According to RPBE, Br bound to a monovacancy in cobalt (space group Fm-3m, cubic) (FM order, CN(Br–Co) = 12) has a Br Bader charge of -0.47 e, a Br Bader volume of 16.5 Å^3, an atomic magnetic moment of bromine of 0.13 μ_B and a net magnetic moment change vs. the perfect lattice of -2.1 μ_B.

According to DFT-r2SCAN, an additional Br atom in a-TaN (in one cell, at the most stable site, with nearby atoms Ta 2.63, Ta 2.70, Ta 2.70, N 2.72, N 2.76, N 2.95, N 2.99, Ta 3.12 Å away) (remark: a most stable site has a host atom moved to another place, and a lower one may have been missed; a learned potential made the glass) has a net Bader charge of the bromine atom of -0.56 e, an approximate partial volume of Br of 17.4 Å^3 and a largest displacement of any host atom (here N) of 4.32 Å.

According to DFT-r2SCAN, the Br interstitial (Br_i) in titanium monosilicide (space group Pnma, orthorhombic) (other low-energy position, Br in place of a host Si pushed off-site, Br neighbors Ti ×5 and Si ×2, Br offset 0.59 Å from the nearest regular Si lattice site) has a Br Bader charge of -0.90 e and a Br Bader volume of 19.6 Å^3.

According to r2SCAN on r2SCAN+rVV10 geometries, a Br atom (in Br3Ti; bonded to Ti) of reacted TiBr4 (split into Br3Ti (on Co and Si) and Br (on Co and Si)) on Si-terminated bare CoSi2(111) surface (outermost trilayer Si-Co-Si) (surface coverage 0.91 nm⁻²) (remark: other products may be lower) has a ground-state Bader charge of Br of -0.52 e, a net Bader charge of the core-ionized bromine atom, core-hole charge included of 0.03 e and a core-hole-induced increase in the adsorbate's Bader electron count (overestimates CT) of 0.72.